| crystal | space group | system | functional | remark | result |
|---|---|---|---|---|---|
| CuScS₂ | P3m1, trigonal | Cu on the Sc site (CuSc) | r²SCAN with HSE06 band edges | further charges may be stable | number of unpaired electrons in the -1 charge state 1; number of unpaired electrons in the -2 charge state 0.00 |
| TmAcWO6 | P312 | Mn on W's site | r²SCAN with HSE06 band edges | - | number of unpaired electrons in the +1 charge state 4; number of unpaired electrons in the -2 charge state 3 |
| Ba₄Hf₃O₁₀ | I4/mmm, tetragonal | La-on-Ba substitution (LaBa), Wyckoff position 4e at (0, 0, 0.3) | r²SCAN with HSE06 band edges | further charges may be stable | number of unpaired electrons in the +1 charge state 0.00; number of unpaired electrons in the 0 charge state 1 |
| Li₆Ho(BO₃)₃ | P2₁/c, monoclinic | Mg-on-Li substitution (MgLi), Wyckoff position 4e at (0.22, 0.21, 0.87) | r²SCAN with HSE06 band edges | - | number of unpaired electrons in the +1 charge state 0.00; number of unpaired electrons in the 0 charge state 1; number of unpaired electrons in the -1 charge state 0.00 |
| coesite (SiO2) | C2/c | N on O's site, site 8f at 0.21 0.46 0.98 | r²SCAN with HSE06 band edges | - | number of unpaired electrons in the +1 charge state 2; number of unpaired electrons in the 0 charge state 1; number of unpaired electrons in the -1 charge state 0.00 |
| KSrCoH6 | F-43m | Sr on K's site | r²SCAN with HSE06 band edges | further charges may be stable | number of unpaired electrons in the +1 charge state 0.00; number of unpaired electrons in the 0 charge state 1 |
| anti-Ruddlesden-Popper Ba4Sb2O | I4/mmm | O vacancy | r²SCAN+rVV10 with HSE06 band edges | further charges may be stable; The perfect crystal gains by a distortion that a defect or a carrier set off in another calculation, so it is probably unstable at 0 K, and these numbers are for the undistorted form | number of unpaired electrons in the +2 charge state 0.00; number of unpaired electrons in the +1 charge state 1 |
| Li₈N₂Se | I4₁md, tetragonal | Se self-interstitial (Seᵢ) | r²SCAN with HSE06 band edges | further charges may be stable | number of unpaired electrons in the 0 charge state 0.00; number of unpaired electrons in the -1 charge state 1; number of unpaired electrons in the -2 charge state 0.00 |
| CdGa₄As₄S | R3m, rhombohedral | Ga-site vacancy (VGa), on the 3a site, fractional coordinates 0, 0, 0.6 | r²SCAN with HSE06 band edges | further charges may be stable | number of unpaired electrons in the -2 charge state 1; number of unpaired electrons in the -3 charge state 0.00 |
| Ag₂SeF₆ | P4₂/mnm, tetragonal | Ag-site vacancy (VAg) | r²SCAN with HSE06 band edges | further charges may be stable; By its imaginary polar vibration the perfect crystal would distort at 0 K, and these numbers are for the undistorted form; Its formation energy is below zero at every Fermi level, so either the crystal takes up this defect in bulk, or a competing phase that would limit it isn't listed | number of unpaired electrons in the 0 charge state 1; number of unpaired electrons in the -1 charge state 0.00 |
| sphalerite ZnTe | - | H-on-Te substitution (HTe) | r²SCAN+rVV10 with HSE06 band edges | - | number of unpaired electrons in the +1 charge state 0.00; number of unpaired electrons in the -1 charge state 0.00; number of unpaired electrons in the -2 charge state 1; number of unpaired electrons in the -3 charge state 0.00 |
| Ca₂BiF | P2₁/c, monoclinic | Ca-site vacancy (VCa), Wyckoff position 4e at (0.04, 0.24, 0.38) | r²SCAN+rVV10 with HSE06 band edges | further charges may be stable | number of unpaired electrons in the -1 charge state 1; number of unpaired electrons in the -2 charge state 0.00 |
| CsSbH₂Cl₈ | P-1, triclinic | H self-interstitial (Hᵢ) | r²SCAN+rVV10 with HSE06 band edges | - | number of unpaired electrons in the +1 charge state 0.00; number of unpaired electrons in the 0 charge state 1; number of unpaired electrons in the -1 charge state 0.00 |
| CaZr(SO₄)₃ | R3c, rhombohedral | O-site vacancy (VO), 18b position, fractional coordinates 0.03, 0.21, 0.56 | r²SCAN with HSE06 band edges | further charges may be stable | number of unpaired electrons in the +2 charge state 0.00; number of unpaired electrons in the +1 charge state 1; number of unpaired electrons in the 0 charge state 0.00 |
| Zr₃O₃N₂ | Cm, monoclinic | N on the O site (NO), on the 2a site, fractional coordinates 0.55, 0, 0.01 | r²SCAN with HSE06 band edges | further charges may be stable | number of unpaired electrons in the 0 charge state 1; number of unpaired electrons in the -1 charge state 0.00 |
| K₆Na₃GaSb₄ | P6₃/mmc, hexagonal | Sb-site vacancy (VSb), on the 2a site, fractional coordinates 0, 0, 0 | r²SCAN+rVV10 with HSE06 band edges | further charges may be stable | number of unpaired electrons in the +3 charge state 0.00; number of unpaired electrons in the +2 charge state 1; number of unpaired electrons in the +1 charge state 0.00 |